First-principles data

Within r2SCAN+rVV10, a (201)-oriented surface of Nb2Cr2C3 (niobium chromium carbide) in C2/m, monoclinic is found to have a surface energy of 2.31 J/m2.

Within r2SCAN+rVV10, a neutral Se-site vacancy (VSe) in Mg2In2Se5 (magnesium indium selenide) in P-3m1, trigonal is found to have a change of the net moment by a vacancy of 0.00 μB.

Within r2SCAN, PdZn3 intermetallic in I4/mmm, tetragonal is found to have a shear modulus of 45 GPa and a Young's modulus of 121 GPa.

Ni2SbTe in P-6m2, hexagonal was studied in r2SCAN, where its bulk modulus equals 114 GPa.